1. nickelboussingaultite ((NH4)2Ni(SO4)2·6H2O): r²SCAN+U+rVV10 effective valence band density of states (300 K) 4.2e+20 cm^-3, energy offset ΔE to the next same-spin valence band 0.00 eV, depth of the opposite-spin valence-band top below the VBM 0.34 eV
2. Ba3CoO4 (C2/c): r²SCAN+U effective valence band density of states (300 K) 2.5e+20 cm^-3, energy offset ΔE to the next same-spin valence band 0.00 eV, depth of the opposite-spin valence-band top below the VBM 0.16 eV
3. K2InNpBr8 (P2/m): r²SCAN+rVV10 effective valence band density of states (300 K) 6.6e+20 cm^-3, energy offset ΔE to the next same-spin valence band 0.17 eV, depth of the opposite-spin valence-band top below the VBM 1.72 eV
4. Na6FeS4 (P63mc): r²SCAN effective valence band density of states (300 K) 7e+20 cm^-3, energy offset ΔE to the next same-spin valence band 1.47 eV, depth of the opposite-spin valence-band top below the VBM 0.01 eV
5. Mn5Sb(PO4)6 (P1): r²SCAN+U effective valence band density of states (300 K) 7.1e+19 cm^-3, energy offset ΔE to the next same-spin valence band 0.34 eV, depth of the opposite-spin valence-band top below the VBM 0.07 eV
6. Tl3Pu2TiTe6 (C2/m): r²SCAN+rVV10 effective valence band density of states (300 K) 4e+18 cm^-3, energy offset ΔE to the next same-spin valence band 0.17 eV, depth of the opposite-spin valence-band top below the VBM 0.10 eV
7. Li4MnV3O8 (C2/m): r²SCAN+U effective valence band density of states (300 K) 1.5e+20 cm^-3, energy offset ΔE to the next same-spin valence band 0.08 eV, depth of the opposite-spin valence-band top below the VBM 0.22 eV
8. CeAcPa2O8 (I-4m2): r²SCAN effective valence band density of states (300 K) 1e+21 cm^-3, energy offset ΔE to the next same-spin valence band 2.97 eV
9. Li3Fe3CrO8 (C2/m): r²SCAN+U effective valence band density of states (300 K) 9e+19 cm^-3, energy offset ΔE to the next same-spin valence band 0.02 eV, depth of the opposite-spin valence-band top below the VBM 0.06 eV
10. VMoO5 (Cm): r²SCAN+U+rVV10 effective valence band density of states (300 K) 2e+20 cm^-3, energy offset ΔE to the next same-spin valence band 1.47 eV, depth of the opposite-spin valence-band top below the VBM 1.59 eV
11. LiAgMoCl6 (P-31c): r²SCAN+U effective valence band density of states (300 K) 1.3e+20 cm^-3, energy offset ΔE to the next same-spin valence band 0.00 eV, depth of the opposite-spin valence-band top below the VBM 0.25 eV
12. neptunocene (C16H16Np): r²SCAN+rVV10 effective valence band density of states (300 K) 8.9e+19 cm^-3, energy offset ΔE to the next same-spin valence band 0.01 eV, depth of the opposite-spin valence-band top below the VBM 0.10 eV
13. NaTlPuCl6 (P-31c): r²SCAN+rVV10 effective valence band density of states (300 K) 7.7e+19 cm^-3, energy offset ΔE to the next same-spin valence band 0.00 eV, depth of the opposite-spin valence-band top below the VBM 0.02 eV
14. MgTi8O16 (P1): r²SCAN+U effective valence band density of states (300 K) 1.6e+20 cm^-3, energy offset ΔE to the next same-spin valence band 0.23 eV
15. Ca3FeCl8 (C222): r²SCAN+U+rVV10 effective valence band density of states (300 K) 5.3e+20 cm^-3, energy offset ΔE to the next same-spin valence band 1.21 eV, depth of the opposite-spin valence-band top below the VBM 0.66 eV
16. Ba6Ru3O14 (P3): HSE06 effective valence band density of states (300 K) 4.6e+20 cm^-3
17. K4Pr3NpS8 (R-3m): r²SCAN+rVV10 effective valence band density of states (300 K) 1.2e+20 cm^-3, energy offset ΔE to the next same-spin valence band 0.00 eV, depth of the opposite-spin valence-band top below the VBM 1.68 eV
18. PuBr2Cl6 (C2/c): r²SCAN+rVV10 effective valence band density of states (300 K) 3.5e+20 cm^-3, energy offset ΔE to the next same-spin valence band 0.17 eV, depth of the opposite-spin valence-band top below the VBM 0.00 eV
19. CeMg2H7 (P41212): r²SCAN effective valence band density of states (300 K) 5.8e+20 cm^-3, energy offset ΔE to the next same-spin valence band 0.00 eV, depth of the opposite-spin valence-band top below the VBM 2.00 eV
20. Na3NpV2S6 (C2/m): r²SCAN effective valence band density of states (300 K) 1.2e+20 cm^-3, energy offset ΔE to the next same-spin valence band 0.01 eV, depth of the opposite-spin valence-band top below the VBM 1.27 eV
21. GaMo4Se8 (Imm2): r²SCAN effective valence band density of states (300 K) 2.2e+20 cm^-3, energy offset ΔE to the next same-spin valence band 0.08 eV, depth of the opposite-spin valence-band top below the VBM 0.14 eV
22. Y-type hexaferrite BaZnFe6O11: r²SCAN+U effective valence band density of states (300 K) 1.7e+20 cm^-3, energy offset ΔE to the next same-spin valence band 0.02 eV, depth of the opposite-spin valence-band top below the VBM 0.50 eV
23. Rb2Co2O3 (Pnma): r²SCAN+U effective valence band density of states (300 K) 3.2e+20 cm^-3, energy offset ΔE to the next same-spin valence band 0.00 eV, depth of the opposite-spin valence-band top below the VBM 0.05 eV
24. V2OF7 (Pc): r²SCAN+U+rVV10 effective valence band density of states (300 K) 1.7e+21 cm^-3, energy offset ΔE to the next same-spin valence band 0.00 eV, depth of the opposite-spin valence-band top below the VBM 2.14 eV
25. Na2CaPuBr8 (P2/m): r²SCAN+rVV10 effective valence band density of states (300 K) 4.5e+20 cm^-3, energy offset ΔE to the next same-spin valence band 0.17 eV, depth of the opposite-spin valence-band top below the VBM 0.02 eV
26. Li4Y3PuTe8 (R-3m): r²SCAN+rVV10 effective valence band density of states (300 K) 5.1e+18 cm^-3, energy offset ΔE to the next same-spin valence band 0.19 eV, depth of the opposite-spin valence-band top below the VBM 0.37 eV
27. V4Mo2O13 (P1): r²SCAN+U effective valence band density of states (300 K) 1.7e+20 cm^-3, energy offset ΔE to the next same-spin valence band 0.19 eV, depth of the opposite-spin valence-band top below the VBM 2.43 eV
28. CsNaMnCl6 (P312): r²SCAN+U+rVV10 effective valence band density of states (300 K) 3e+21 cm^-3, energy offset ΔE to the next same-spin valence band 0.00 eV, depth of the opposite-spin valence-band top below the VBM 0.01 eV
29. VCl2F2 (P2/c): r²SCAN+U+rVV10 effective valence band density of states (300 K) 1.9e+20 cm^-3, energy offset ΔE to the next same-spin valence band 0.00 eV, depth of the opposite-spin valence-band top below the VBM 1.08 eV
30. K2MoH7 (C2/c): r²SCAN effective valence band density of states (300 K) 5.9e+20 cm^-3, energy offset ΔE to the next same-spin valence band 0.01 eV, depth of the opposite-spin valence-band top below the VBM 1.71 eV
31. EuBr3·6H2O (P2/c): r²SCAN+rVV10 effective valence band density of states (300 K) 3.6e+20 cm^-3, energy offset ΔE to the next same-spin valence band 0.00 eV, depth of the opposite-spin valence-band top below the VBM 0.07 eV
32. Co3OF5 (Cm): r²SCAN+U effective valence band density of states (300 K) 8.3e+20 cm^-3, energy offset ΔE to the next same-spin valence band 0.08 eV, depth of the opposite-spin valence-band top below the VBM 0.19 eV